Relaxed structures from a DFT study of cyclo[C(CH3)(NCH3)N(CH3)SiH2] adsorbed on Ni/Si-terminated NiSi(010) (axes b < a < c)

They can include metastable forms and reference structures, such as a clean host or a free molecule. Learned potentials proposed many of the starting structures, and made any amorphous part.

A slab (C4H11N2Ni40Si41), relaxed in rev-vdW-DF2 with the first 32 atoms held:
98
Lattice="11.2008 0 0 -5.6004 10.3126 0 0 0 25" pbc="T T F"
Ni 1.742 0.04 6
Ni 7.342 0.04 6
Si -0.473 0.931 6
Si 5.128 0.931 6
Ni 1.058 2.618 6
Ni 6.659 2.618 6
Si 3.273 3.509 6
Si 8.873 3.509 6
Ni 1.742 5.196 6
Ni 7.343 5.196 6
Si -0.473 6.087 6
Si 5.128 6.087 6
Ni 1.058 7.774 6
Ni 6.659 7.774 6
Si -2.328 8.666 6
Si 3.273 8.666 6
Si 2.328 1.647 7.682
Si 7.928 1.647 7.682
Ni -1.058 2.538 7.682
Ni 4.542 2.538 7.682
Si 0.473 4.225 7.682
Si 6.073 4.225 7.682
Ni -1.742 5.117 7.682
Ni 3.858 5.117 7.682
Si -3.273 6.803 7.682
Si 2.328 6.803 7.682
Ni -1.058 7.695 7.682
Ni 4.542 7.695 7.682
Si 0.473 9.382 7.682
Si 6.073 9.382 7.682
Ni -1.742 10.273 7.682
Ni 3.858 10.273 7.682
Si 5.156 0.948 9.33
Si 3.236 3.51 9.325
Ni 7.37 5.201 9.342
Si 5.165 6.103 9.312
Ni 6.674 7.791 9.343
Si 3.257 8.695 9.326
Ni 1.754 0.04 9.36
Ni 7.347 0.064 9.366
Si -0.461 0.932 9.353
Ni 1.043 2.624 9.359
Ni 6.687 2.638 9.402
Si 8.892 3.511 9.367
Ni 1.706 5.204 9.389
Si -0.5 6.095 9.372
Ni 1.036 7.784 9.361
Si -2.316 8.652 9.371
Ni 3.844 5.135 10.93
Si 2.355 1.657 11.024
Ni 4.53 2.553 10.984
Si 6.006 4.28 10.978
Si -3.296 6.77 11.047
Si 2.374 6.848 10.988
Ni 4.559 7.724 10.958
Si 0.434 9.371 11.022
Ni -1.721 10.297 10.982
Ni 3.901 10.267 11.031
Si 7.97 1.648 11.092
Ni -1.077 2.537 11.079
Si 0.435 4.209 11.062
Ni -1.749 5.11 11.113
Ni -1.094 7.663 11.111
Si 6.138 9.32 11.075
Ni 7.327 0.044 12.543
Ni 1.778 5.264 12.492
Ni 1.101 7.811 12.524
Ni 1.802 0.078 12.58
Si -0.292 0.899 12.568
Si 5.214 0.935 12.646
Ni 1.107 2.668 12.573
Ni 6.63 2.72 12.568
Si 3.223 3.52 12.632
Si 5.022 6.152 12.635
Si 8.827 3.591 12.737
Ni 7.151 5.219 12.707
Si -0.369 6.065 12.717
Ni 6.734 7.724 12.694
Si 3.232 8.637 12.679
Si -2.353 8.711 12.674
H 6.642 3.991 13.644
N -1.65 3.641 14.376
N -1.158 6.11 14.431
H 9.447 1.546 14.484
Si -3.07 6.197 14.45
H -0.035 7.877 14.726
C -1.818 4.864 15.114
C 9.389 2.413 15.162
C -0.356 6.999 15.314
H -3.344 7.08 15.636
H 8.402 2.357 15.659
H 0.541 6.477 15.676
H -1.013 2.298 15.91
H -0.954 7.367 16.156
C -1.525 4.761 16.594
H -0.486 4.442 16.793
H 8.999 4.027 17.049
H -1.706 5.71 17.108

A slab (C4H11N2Ni40Si41), relaxed in rev-vdW-DF2 with the first 32 atoms held:
98
Lattice="11.2008 0 0 -5.6004 10.3126 0 0 0 25" pbc="T T F"
Ni 1.742 0.04 6
Ni 7.342 0.04 6
Si -0.473 0.931 6
Si 5.128 0.931 6
Ni 1.058 2.618 6
Ni 6.659 2.618 6
Si 3.273 3.509 6
Si 8.873 3.509 6
Ni 1.742 5.196 6
Ni 7.343 5.196 6
Si -0.473 6.087 6
Si 5.128 6.087 6
Ni 1.058 7.774 6
Ni 6.659 7.774 6
Si -2.328 8.666 6
Si 3.273 8.666 6
Si 2.328 1.647 7.682
Si 7.928 1.647 7.682
Ni -1.058 2.538 7.682
Ni 4.542 2.538 7.682
Si 0.473 4.225 7.682
Si 6.073 4.225 7.682
Ni -1.742 5.117 7.682
Ni 3.858 5.117 7.682
Si -3.273 6.803 7.682
Si 2.328 6.803 7.682
Ni -1.058 7.695 7.682
Ni 4.542 7.695 7.682
Si 0.473 9.382 7.682
Si 6.073 9.382 7.682
Ni -1.742 10.273 7.682
Ni 3.858 10.273 7.682
Ni 7.316 0.057 9.347
Si -0.446 0.955 9.317
Ni 1.062 2.638 9.349
Si 3.254 3.495 9.336
Si 8.861 3.523 9.338
Ni 7.37 5.209 9.342
Si 5.199 6.079 9.308
Si 3.218 8.69 9.291
Ni 1.78 0.04 9.361
Si 5.104 0.921 9.378
Ni 6.648 2.633 9.362
Ni 1.718 5.203 9.377
Si -0.507 6.11 9.382
Ni 1.02 7.786 9.367
Ni 6.704 7.785 9.396
Si -2.28 8.656 9.409
Ni 3.893 5.104 10.909
Ni 4.533 7.713 10.865
Ni 3.86 10.299 10.949
Si 2.362 1.644 11.026
Si 7.923 1.641 11.007
Ni 4.545 2.54 11.026
Ni -1.079 2.553 10.986
Si 2.403 6.832 10.959
Si 6.005 9.434 10.956
Si 0.455 4.217 11.055
Si 6.083 4.26 11.065
Ni -1.738 5.109 11.078
Si -3.273 6.743 11.115
Si 0.466 9.349 11.062
Ni -1.098 7.675 11.212
Ni -1.717 10.252 11.153
Ni 6.522 7.832 12.44
Ni 7.417 0.043 12.549
Ni 1.634 0.098 12.512
Ni 1.861 5.248 12.452
Ni 1.191 7.801 12.542
Si 5.301 0.918 12.643
Ni 1.065 2.632 12.55
Ni 6.674 2.659 12.561
Si 8.792 3.433 12.643
Si 5.071 6.1 12.604
Si -0.49 0.933 12.685
Si 3.216 3.474 12.664
Si -0.283 6.051 12.709
Si 3.33 8.633 12.655
Si -2.544 8.665 12.742
Ni 7.317 5.22 12.827
H 6.846 5.151 14.264
N -0.906 5.606 14.286
Si -2.624 5.704 14.639
H 3.757 0.278 14.671
N -2.396 8.555 14.655
H 0.99 5.186 15.132
C -2.746 7.491 15.346
C 0.028 5.641 15.424
C -2.287 9.852 15.35
H -3.28 10.219 15.653
H 0.238 6.672 15.767
H 8.459 4.922 15.917
H -1.646 9.752 16.238
H -0.386 5.066 16.267
C -3.125 7.638 16.788
H -3.844 8.461 16.934
H -3.558 6.706 17.17
H -2.24 7.871 17.409

A slab (C4H11N2Ni40Si41), relaxed in rev-vdW-DF2 with the first 32 atoms held:
98
Lattice="11.2008 0 0 -5.6004 10.3126 0 0 0 25" pbc="T T F"
Ni 1.742 0.04 6
Ni 7.342 0.04 6
Si -0.473 0.931 6
Si 5.128 0.931 6
Ni 1.058 2.618 6
Ni 6.659 2.618 6
Si 3.273 3.509 6
Si 8.873 3.509 6
Ni 1.742 5.196 6
Ni 7.343 5.196 6
Si -0.473 6.087 6
Si 5.128 6.087 6
Ni 1.058 7.774 6
Ni 6.659 7.774 6
Si -2.328 8.666 6
Si 3.273 8.666 6
Si 2.328 1.647 7.682
Si 7.928 1.647 7.682
Ni -1.058 2.538 7.682
Ni 4.542 2.538 7.682
Si 0.473 4.225 7.682
Si 6.073 4.225 7.682
Ni -1.742 5.117 7.682
Ni 3.858 5.117 7.682
Si -3.273 6.803 7.682
Si 2.328 6.803 7.682
Ni -1.058 7.695 7.682
Ni 4.542 7.695 7.682
Si 0.473 9.382 7.682
Si 6.073 9.382 7.682
Ni -1.742 10.273 7.682
Ni 3.858 10.273 7.682
Si 5.153 0.956 9.326
Ni 1.048 2.623 9.343
Si 3.272 3.527 9.348
Si 8.849 3.539 9.337
Ni 1.74 5.204 9.347
Si 5.149 6.073 9.335
Ni 6.655 7.784 9.333
Si -2.352 8.66 9.344
Si 3.266 8.688 9.331
Ni 1.74 0.05 9.378
Ni 7.359 0.048 9.362
Si -0.475 0.904 9.371
Ni 6.671 2.641 9.375
Ni 7.337 5.221 9.372
Si -0.487 6.092 9.367
Ni 1.056 7.785 9.388
Ni 4.567 7.699 10.946
Si 2.364 1.697 11.01
Ni -1.079 2.552 10.965
Ni 4.543 2.554 11.024
Si 0.446 4.227 11.008
Ni 3.896 5.128 11.043
Si 2.376 6.788 11.011
Ni -1.095 7.695 11.02
Si 0.429 9.405 11.012
Ni -1.727 10.311 10.968
Si 7.94 1.584 11.055
Si 6.082 4.245 11.081
Ni -1.778 5.13 11.079
Si -3.308 6.818 11.087
Si 6.113 9.325 11.079
Ni 3.912 10.227 11.135
Ni 1.797 0.122 12.525
Ni 1.747 5.216 12.531
Ni 1.038 7.794 12.473
Si -0.31 1.01 12.552
Ni 6.653 2.619 12.559
Ni 1.103 2.71 12.565
Si 8.766 3.453 12.621
Si -0.371 6.058 12.64
Si -2.343 8.732 12.641
Ni 1.738 10.304 12.589
Si 5.208 0.867 12.684
Si 3.242 3.506 12.692
Si 5.051 6.241 12.69
Si 3.197 8.494 12.701
Ni 7.233 5.232 12.8
Ni 6.718 7.835 12.824
N 4.168 7.352 14.002
H 7.592 5.035 14.393
C 5.492 7.994 14.525
H 4.665 10.018 14.502
H 2.436 6.286 14.585
Si -3.617 6.664 14.557
C 3.305 6.774 15.057
C 5.209 9.334 15.172
H -2.361 6.899 15.343
N 6.166 7.091 15.451
H -5.053 9.826 15.46
H 3.873 6.018 15.617
H 2.931 7.562 15.729
H 4.585 9.222 16.077
C 6.041 7.188 16.903
H 4.993 7.13 17.234
H 6.575 6.336 17.348
H 6.477 8.115 17.315
